Simulation summary

When La substituting for Ba in Ba3Sr3As4P2 in P-62m (1 in 9) is calculated with HSE06, the calculated widest DOS gap near the Fermi level EF is 0.738 eV and the calculated E_gap (HOMO-LUMO) is 0.000 eV. When CrNbCN in R3m is calculated with r2SCAN, the magnetic moment per atom is 0.50 μB/atom. We ran HSE06 on the (001) face of Ni2ZrGe3 in #139 (11.9 Å thick layer) and found that its E_vac − EF is 5.28 eV. When an atomically thin sheet of PdP2S6 in #5 (thickness 1 layer) is calculated with HSE06+D3, the calculated E_gap is 1.56 eV. We ran r2SCAN on a strontium atom occupying a scandium lattice site in perovskite yttrium orthoscandate (1 out of 8) and found that its calculated widest DOS gap near the Fermi level EF is 4.205 eV and its calculated E_gap (HOMO-LUMO) is 0.556 eV. As measured, YScO3 (phase not stated) has a band gap of 5.8 eV (film, co-sputtered on Ge). When the (110) face of In3AuZr4 in #123 (8.8 Å thick layer) is calculated with r2SCAN, the surface energy γ is 1.39 J/m^2. When the (100) surface of BaZn2AlGe in I4mm (6.7 Å film) is calculated with r2SCAN, the average nearest-neighbor distance ⟨dNN⟩ is 2.762 Å, the z_max − z_min of the slab's atomic positions is 4.696 Å and the minimum interatomic distance is 2.526 Å. We ran PBEsol+D3(BJ) on a neutral P-on-Ga antisite (site 7 of 8) in Ga4PAs3 in P3m1 (48-atom cell, from the pure elements) (remark: doubtful: it includes the strain energy of another functional's geometry) and found that its formation enthalpy is 2.35 eV. When neutral lithium on the sulfur site in Li2SO4 (lithium sulphate) in #63 (42-atom supercell) is calculated with PBEsol, the calculated widest DOS gap near the Fermi level EF is 3.609 eV and the calculated E_gap (HOMO-LUMO) is 0.969 eV. We ran r²SCAN+D3(BJ) on the (001) face of SnIn2Ag8 in #12 (12.7 Å thick layer) and found that its surface energy γ is 1.24 J/m^2. When the (110) surface of TaRhCoZn in F-43m (6.4 Å film) is calculated with HSE06, the density of states N(E) averaged over approximately EF ± 0.2 eV is 0.389 states/eV per atom, the spin polarization near the Fermi level is 12.19 % and the largest local magnetic moment (spin contribution) is 1.679 μB. When an atomically thin sheet of HfSSe in #12 (5 layers thick) is calculated with LDA, the direction-averaged hole mass mh (harmonic mean) is 0.184 m_0.